crystal; case; method; remark; most stable defect charge state with the Fermi energy at the top of the silicon valence band [e]; stable charge state at the Si CBM [e]
interstitial H near the interface of Si4O5N2 on Si(001); 0.5 Å into the Si from interface 2, bonded to 1 N at charge +1, bonded to 1 Si at charge -1; TASK; "one site in one model; shallow levels aren't counted; its depth differs with its charge"; 1; -1
O-vacancy defect near the interface between Al2O3 and Si(001); 3.8 Å from the lower Si(001) interface (interface 2) into the amorphous Al2O3, bonded to 3 Al atoms; hybrid DFT (HSE06); "one site in one model; shallow levels aren't counted; includes a wider rearrangement of the stack; a lower structure may be missing"; 2; 0.00
interstitial H near the interface of SiO2 on Si(110); 1.5 Å into the Si from interface 1, bonded to 2 Si at charge +1, bonded to 1 Si at charge -1; HISS; "one site in one model; shallow levels aren't counted; its depth differs with its charge"; 1; -1
silicon dangling bond with two silicon back bonds and one oxygen back bond near the interface of aluminum-doped HfO2 on SiO2/Si(001); 0.6 Å into the silicon from its upper (001) interface with SiO2 (interface 1); HISS; "one site in one model; shallow levels aren't counted"; 1; 0.00
N-vacancy defect near the interface between Si3N4 and Si(001); depth 0.1 Å in Si (interface 1), site coordinated by 3 Si; TASK; "one site in one model; shallow levels aren't counted"; 1; -1
a Si dangling bond (backed by three Si) near the interface of Hf0.5Zr0.5O2/SiO2 on Si(001); 0.7 Å into the Si from interface 4, the lower (001) face of Si against SiO2; TASK; "one site in one model; shallow levels aren't counted"; 0.00; -1
interstitial H near the Si(001)/HfO2 interface; 3.7 Å deep in the Si from interface 1, upper Si(001) surface facing HfO2, bonds to 2 Si at charge +1 vs. 1 Si at charge -1; DFT (r2SCAN); "one site in one model; shallow levels aren't counted; its depth differs with its charge"; 1; -1
a Si dangling bond (backed by two Si and one O) near the interface of Al2O3/SiO2 on Si(001); 0.5 Å into the Si from interface 4, the lower (001) face of Si against SiO2; HISS; "one site in one model; shallow levels aren't counted"; 1; 0.00